- hafnium tin sulfide (Hf2SnS6) [P-31m], sheet, 2 layers: TM conduction band minimum below the vacuum level 5.70 eV
- La2OS2, (010) film, about 8 Å thick (on the ordered crystal's own axes), with Te for the outermost S: DFT (PBEsol) conduction band minimum below the vacuum level 3.78 eV
- AuBiAs [P213], (001) surface, 6.6 Å film: r2SCAN+rVV10 conduction band minimum below the vacuum level 4.51 eV
- KPdH [Cmcm], (100) surface, 13.6 Å film: HISS+SOC conduction band minimum below the vacuum level 2.38 eV
- AlSCl, neutral vacant sulfur site in a sheet, 36-atom cell: HSEsol (remark: doubtful) conduction band minimum below the vacuum level 4.96 eV
- Hf3TiS5Se3 [Cm], sheet, 2 layers: rVV10 conduction band minimum below the vacuum level 5.48 eV
- manganese tantalum fluoride (MnTa2F12), neutral vacant fluorine site (site 6 of 6) in a sheet, 30-atom cell: r2SCAN+rVV10 conduction band minimum below the vacuum level 3.89 eV
- α-UO3(10-10) slab [P-3m1], 9.8 Å film: N12-SX (remark: doubtful: the step to a band edge, which was taken from another method's bands, may not hold here) conduction band minimum below the vacuum level 4.78 eV
- In2SeS [Pmn21], (110) surface, 7.6 Å film: DFT (r2SCAN) conduction band minimum below the vacuum level 4.64 eV
- ordered Si0.5Ge0.25Sn0.25(100) slab [Ama2], 12.1 Å film, hydrogen-capped: sX-LDA conduction band minimum below the vacuum level 3.82 eV
- InAl3P2Sb2 [R3m], (11-20) surface, 6.3 Å film: PBEsol+D3 conduction band minimum below the vacuum level 4.76 eV
- nickel sulfide (NiS2) [P2_1/c], sheet, 1 layer: DFT (LDA) conduction band minimum below the vacuum level 4.69 eV
- ordered In0.6Ga0.2Al0.2Sb(100) slab [Imm2], 9.0 Å film: vdW-DF3-opt1 conduction band minimum below the vacuum level 4.22 eV
- ordered Sn0.5Ge0.5Sb2Te4 [C2/m], sheet, 1 layer: rev-vdW-DF2 conduction band minimum below the vacuum level 4.38 eV
- titanium chloride (TiCl2) [R3m], sheet, 3 layers: HSE06+D3(BJ) conduction band minimum below the vacuum level 3.20 eV
- SrZnO2 [P3121], (10-10) surface, 16.3 Å film: HISS conduction band minimum below the vacuum level 1.55 eV
- Cd2P3I(010) slab [C2/c], 4.6 Å film: HSEsol conduction band minimum below the vacuum level 3.80 eV
- ordered Hg0.2Zn0.8S0.8Se0.2(100) slab [Imm2], 7.8 Å film: HSEsol conduction band minimum below the vacuum level 3.88 eV
- ordered PbS0.75Se0.25(001) slab [P2_1/m], 11.9 Å film: DFT (r2SCAN) conduction band minimum below the vacuum level 3.05 eV
- yttrium silver sulfide (YAgS2) [C2], (100) surface, 6.6 Å film: DFT (LDA) conduction band minimum below the vacuum level 3.67 eV
- ordered In0.2Al0.8P(100) slab [I-4], 8.8 Å film: r2SCAN+D3(BJ)-ATM conduction band minimum below the vacuum level 5.03 eV
- Mo4AlS8 [I-4m2], (001) surface, 9.7 Å film: HISS (remark: doubtful: this k-mesh is coarse for a metal) conduction band minimum below the vacuum level 4.75 eV
- magnesium beryllium selenide (MgBe2Se3) [Cc], (010) surface, 17.3 Å film: DFT (PBEsol) conduction band minimum below the vacuum level 3.24 eV
- MnSe2O5 [C2/c], (001) surface, 7.6 Å film: r2SCAN+rVV10 conduction band minimum below the vacuum level 2.88 eV